Calculated properties

lutetium and tantalum co-doped HfO₂, monoclinic P21/c polymorph, 3.12% and 3.12% of cation sites respectively, no applied stress, one SQS realization with cell contents Hf₃₀LuTaO₆₄
functional: HSE06 hybrid DFT
remark: not checked against measurements
shortest edge of the pseudocubic cell: 5.129 Å
middle edge of the pseudocubic cell: 5.175 Å
longest edge of the pseudocubic cell: 5.304 Å

amorphous indium gallium oxide with an atomic In:Ga ratio of 1:5, O atom (bonded to 1 In and 2 Ga; 3.27 Å from the defect) at an O vacancy (charge +2; the missing O was bonded to 4 Ga; nearest metals Ga at 2.2 Å, Ga at 2.2 Å, Ga at 2.5 Å, Ga at 2.7 Å and Ga at 3.5 Å)
functional: HSE06 on r2SCAN geometries
remark: such values missed their lab check; a learned potential made the glass; the sign means little, as η is near 1
quadrupole coupling C_Q of ¹⁷O: 4.08 MHz

gaseous Sb(SH), name: (sulfanyl)antimony
functional: B2GP-PLYP-D3(BJ)//ωB97X-D3(BJ)
remark: not checked against measurements
vertical ionization energy: 7.84 eV
adiabatic ionization energy: 7.81 eV
vertical electron affinity: 1.30 eV
adiabatic electron affinity: 1.38 eV
anion vertical detachment energy: 1.38 eV

isolated slab with 8 metal-atom layers built from bulk P21/c Hf₀.₅Zr₀.₅O₂ in the (011) orientation, Hf and Zr on alternating planes, each surface covered with 5 H₂O per 38 Å² cell
functional: r2SCAN+rVV10
remark: not checked against measurements
mean bond length in cation layer 1 (counted from the surface, mean of both faces): 2.135 Å
mean bond length in cation layer 2 (counted from the surface, mean of both faces): 2.127 Å
mean bond length in cation layer 3 (counted from the surface, mean of both faces): 2.133 Å
mean bond length in cation layer 4 (counted from the surface, mean of both faces): 2.129 Å

Cl-covered Ge(001)-2×1, neutral Sn atom on Ge's site, 1.28 nm² cell
functional: r2SCAN+rVV10
mean length of the Sn atom's bonds to the host (in the sixth atomic layer): 2.58 Å
mean length of the Sn atom's bonds to the host (in the ninth atomic layer): 2.58 Å

non-crystalline In–Ga–Zn oxide with [In]:[Ga]:[Zn] = 3:2:1, O atom (of those within 4 Å) whose 1s level changes most at an O vacancy (charge +2)
functional: HSE06 ΔSCF on r2SCAN geometries
remark: not checked against measurements; a learned potential made the glass; without the cell's charged background, about 0.2 eV higher per unit of positive charge; some sites include a lasting rearrangement of the glass
core-level O 1s binding-energy shift (relative to its element's mean in the defect-free film, mean over 8 sites): 0.06 eV
core-level O 1s binding-energy shift (relative to its element's mean in the defect-free film, lowest of 8 sites): -0.69 eV
core-level O 1s binding-energy shift (relative to its element's mean in the defect-free film, highest of 8 sites): 0.84 eV

TaCl₅* + NH₂* formation from Ta(NH₂)Cl₅* on the (10-11) plane of ε-TaN with a terminating N layer
functional: optB88-vdW//rev-vdW-DF2
remark: this method puts whole depositions too far uphill
reaction energy (each species adsorbed separately): -2.51 eV

Mo(NH2)Br adsorbed on Mo/N-terminated β-Mo2N(001)
functional: rev-vdW-DF2
remark: the program warned about an electronic state
net Bader charge on the adsorbate: -0.48 e
work function change on adsorption (one adsorbate per 1.08 nm²): -0.27 eV
highest harmonic wavenumber of the adsorbate: 3404 cm-1

a stack of MoS2, WS2 and WS2 (bottom to top) in AbA CaC AcA stacking, sites lettered from the bottom, anions in capitals, strained to a common lattice
functional: optB86b-vdW
remark: not checked against measurements
computed band gap: 1.13 eV

Si(001)–Si₄O₅N₂ interface, O atom (bonded to 2 Si at 1.62 to 1.64 Å with an angle of 131°; 0.2 Å from the defect's centre; 3.2 Å into the amorphous Si4O5N2 from the interface) at an N vacancy (charge -1; 3.0 Å into the amorphous Si4O5N2 from the interface) in a stack
functional: r2SCAN ΔSCF on HSE06 geometries
remark: atoms' shifts narrowly missed their lab check; one small model of the interface; atoms move off their sites
core-level O 1s binding-energy shift (relative to the same atom without the defect): 0.00 eV

gaseous IrBr, name: iridium monobromide
functional: ωB97M-V//ωB97X-D3(BJ)
remark: not checked against measurements; includes a large, rough spin-orbit shift
vertical electron affinity: 1.63 eV

noncentrosymmetric orthorhombic Pca2₁ polymorph of Hf₀.₅Zr₀.₅O₂, (011) film, εxx = εyy = -3%, single SQS cell (Hf₁₆Zr₁₆O₆₄)
functional: DFT-LDA
remark: not checked against measurements
mean static permittivity (at fixed strain): 22.3
static permittivity normal to the film (at fixed strain): 23.7
mean optical permittivity: 5.35
static permittivity along the long axis a (at fixed strain): 18.6
static permittivity along b (at fixed strain): 24.4
static permittivity along the polar axis c (at fixed strain): 24.0

Si-N bond scission by aqueous H₃PO₄ in Si(NH₂)(OH)₂-NH₂ (a model cluster for Si3N4), 3 additional explicit H₂O, etchant at 1 mol L⁻¹, associative reaction path
functional: ωB97M-V/SMD//B3LYP-D4
remark: this method missed its lab check
electronic energy of the product complex relative to the separated reactants: -189.8 kJ/mol

pair of neutral P and Ni atoms in vacuum, lowest electronic state found, unrestricted calculation
functional: scalar-relativistic ωB97M-V
remark: unlike r2SCAN's
net number of unpaired spins (0.8 Å apart): 1
net number of unpaired spins (1.8 Å apart): 3

dissociative electron capture by gaseous ZnH(SH) to form the ZnH⁻ anion and neutral SH
functional: CCSD(T)//ωB97X-D3(BJ)
remark: not checked against measurements
thermochemical threshold energy at 0 K: 2.89 eV

zincblende BP in No. 216, lithium interstitial
functional: r2SCAN with HSE06 band edges + a hydrogenic model with r2SCAN's band mass
remark: a lower state may be missing
transition level above valence band (+1/0): 1.91 eV
transition level below conduction band (+1/0): 0.06 eV

OH-terminated amorphous Al₂O₃ (7.2 OH nm⁻²), Mo(CO)6 adsorbed on a full inhibitor layer of HCOOH (bound by HCOOH + OH* → CHO2* + H2O; 4.5 per nm²), less one molecule per cell,, 1.11 nm² periodic slab model
functional: rev-vdW-DF2//r2SCAN+rVV10
remark: not checked against measurements; one patch of a glass that a learned potential made; the slab has a lower form
molecular adsorption energy (negative if bound): -0.48 eV

Ca₃Ir₄Si₄ in No. 217, relaxed using the r2SCAN functional
functional: DFT (PBEsol)
ballistic conductance per area (across the (001) plane): 0.216 ×10¹⁵ S/m²
ballistic conductance per area (across the (110) plane): 0.221 ×10¹⁵ S/m²
ballistic conductance per area (across the (111) plane): 0.228 ×10¹⁵ S/m²

(2×1)-reconstructed Si(001) with all other surface sites left bare, band of the Ge-Cl stretch of Cl bonded to Ge (one mode per cell) at the reacting site before the step H* + Cl* → HCl(g) (at neighbouring atoms of two dimers in one row (Si-H and Ge-Cl)), slab model with a cell area of 2.4 nm²
functional: rev-vdW-DF2
mean length of the stretching bonds: 2.225 Å

gaseous InH2(OH), name: dihydrido(hydroxo)indium
functional: CCSD(T)//ωB97X-D3(BJ)
remark: not checked against measurements
vertical ionization energy: 10.82 eV
adiabatic ionization energy: 9.86 eV
adiabatic electron affinity: 0.58 eV
anion vertical detachment energy: 1.36 eV

non-crystalline In–Ga–Zn oxide with [In]:[Ga]:[Zn] = 2:1:1, Zn atom (bonded to 5 O; 3.15 Å from the defect) at an O vacancy (charge +2; the missing O was bonded to 3 In and 1 Zn; nearest metals In at 2.1 Å, In at 2.4 Å, Zn at 2.5 Å, In at 2.8 Å and Zn at 3.1 Å)
functional: r2SCAN meta-GGA
remark: not checked against measurements; a learned potential made the glass; includes a lasting rearrangement of the glass; without the cell's charged background, about 0.2 eV higher per unit of positive charge; with the core hole its sign may differ
initial-state Zn 1s binding-energy shift (relative to its element's mean in the defect-free film): -0.03 eV
initial-state Zn 1s binding-energy shift (relative to the same atom without the defect): -0.05 eV

pair of neutral C and Fe atoms in vacuum, zero of energy at infinitely separated atoms, lowest electronic state obtained
functional: scalar-relativistic LDA
remark: not checked against measurements
interaction energy (0.1 Å apart): 11108.7 eV
interaction energy (0.125 Å apart): 7743.3 eV
interaction energy (0.15 Å apart): 5643.8 eV
interaction energy (0.2 Å apart): 3232.5 eV
interaction energy (0.25 Å apart): 1987.0 eV
interaction energy (0.3 Å apart): 1297.5 eV

gas-phase dissociation AlH2(NMe3)⁺ → AlH2 + NMe3⁺
functional: ωB97M-V//ωB97X-D3(BJ)
remark: not checked against measurements
dissociation energy at 0 K: 3.79 eV

the gas-phase oxidative addition CuI + SiH2Cl2 → CuH(SiHCl2)I
functional: PW6B95-D3(BJ) on a saddle from the learned potential OrbMol-v2
remark: not checked against measurements; DFT didn't confirm this saddle
transition-state electronic energy relative to the separated reactants (triplet path): 248.0 kJ/mol